First-principles data

## Ca-Co-Ga compound Ca3Co2Ga3 (C2/m, #12)
r²SCAN results
Co 3d orbital occupancy per atom: 8.0
E_F-referenced center of mass of the occupied Co 3d partial DOS: -2.00 eV
Ga 4s orbital occupancy per atom: 1.5
E_F-referenced center of mass of the occupied Ga 4s partial DOS: -6.10 eV
Ga 4p orbital occupancy per atom: 2.7
E_F-referenced center of mass of the occupied Ga 4p partial DOS: -1.91 eV

## scandium hafnium nickel antimonide (ScHfNi2Sb2) (I-42d, #122)
r²SCAN results
Sb 5s orbital occupancy per atom: 1.5
E_F-referenced center of mass of the occupied Sb 5s partial DOS: -11.27 eV
Sb 5p orbital occupancy per atom: 3.8
E_F-referenced center of mass of the occupied Sb 5p partial DOS: -4.65 eV

## francium telluride (Fr2Te) (Fm-3m, #225)
r²SCAN+rVV10 results
average QTAIM charge of Fr: 0.73 e
average QTAIM charge of Te: -1.45 e

## barium zinc sulfide (BaZnS2) (Pnma, #62)
r²SCAN+rVV10 results
m*_h,a: 1.5 m_0
hole eff. mass (c direction): 3.7 m_0
m_h* along b: 5.9 m_0

## lanthanum platinum telluride (La4PtTe3) (Cmmm, #65)
r²SCAN+rVV10 results
reflectance at a wavelength of 450 nm: 29 %
reflectance at a wavelength of 550 nm: 20 %
reflectance at a wavelength of 633 nm: 20 %
reflectance at a wavelength of 650 nm: 22 %

## La-Y-Cu compound La2YCu9 (R-3m, #166)
r²SCAN results
interband contribution to ε_2 at 3 eV: 10
interband contribution to ε_2 at 5 eV: 6.7

## PH2F3 (Cmc21, #36)
r²SCAN+rVV10 results
ΔE_f: -1.72 eV per atom

## vanadium iridium nitride (V2IrN) (R3m, #160)
r²SCAN results
⟨ε_2^inter⟩ (800–2500 nm): 54

## Ni2(SO4)3 (R-3)
r²SCAN+U results
average electron effective mass: 9.30 m_0

## Na2(NH3)8P3H3 (P21/m, #11)
r²SCAN+rVV10 results
E_hull: 0.0 meV/atom
E_coh: 3.22 eV per atom
calculated density: 1.23 g/cm³

## rubidium yttrium neptunium selenide (Rb2Y2NpSe6) (C2/m, #12)
r²SCAN+rVV10 shifted to the HSE06 gap results
calculated onset–gap separation (E_onset − E_gap): 0.29 eV
photon energy hν at the 10 per micron onset of direct absorption: 3.17 eV
coefficient of direct absorption for 589 nm light: 0.00 per μm
limiting efficiency of a 0.5-micrometre-thick solar cell based on the direct absorption spectrum: 7.1 %

## Y5P4S (I4/m, #87)
r²SCAN results
interband contribution to ε_2 at 3 eV: 8.1
interband contribution to ε_2 at 5 eV: 8.5